Computed values

* CaAsN [P2_1/m, no. 11]: r2SCAN formation energy per atom -0.80 eV per atom
* In7N3As3Sb [Imm2, no. 44], -0.8% uniaxial strain along [001]: PET-OMAD-S (machine-learned potential) (remark: without LO-TO splitting) top zone-centre optical mode 482 cm⁻¹
* Ti2VMoN2 [Imm2, no. 44], -2% uniaxial strain along [001]: MACE-MPA-0 (machine-learned potential) lowest q = 0 optical phonon frequency ν_opt (minus sign if imaginary) 145.6 cm⁻¹
* Cd3HgSTe3 [P3m1, no. 156]: r2SCAN (remark: doubtful: the gap is so narrow that the bands may be inverted) electron effective mass 0.05 m_0
* ScTiN [P-6m2, no. 187]: HSE06 calculated energy band gap 0.00 eV
* Zr4Pd4LiAg3 [Imm2]: PBEsol average DOS within approximately ±0.4 eV of the Fermi level 0.521 states/eV per atom, frequency of the highest optical mode at Γ in the computed cell 455.8 cm⁻¹
* Y4PNS2 [P2/m, no. 10]: PBEsol (remark: without LO-TO splitting) top zone-centre optical mode 376 cm⁻¹
* SnPtS3Te [P3m1, no. 156]: LDA (remark: doubtful: it includes the strain energy of another functional's geometry) formation energy per atom -0.33 eV per atom
* LiZrCu4 [F-43m], +3% shear strain between [110] and [001]: r2SCAN (remark: without LO-TO splitting) top zone-centre optical mode 368 cm⁻¹
* MoOBr2I2 [C2/m, no. 12]: r2SCAN+rVV10 lowest q = 0 optical phonon frequency ν_opt (minus sign if imaginary) -96.01 cm⁻¹
* MnFe2Pd3 [P4/mmm, no. 123], on the lattice of MnFe2Co3: vdW-DF-C09 average DOS within approximately ±0.2 eV of the Fermi level 1.242 states/eV per atom, spin polarization ratio near the Fermi energy -64.59 %, maximum spin magnetic moment on a single atom 3.334 μ_B
* CsKAgAs [Ama2]: HSE06 formation energy per atom -0.41 eV per atom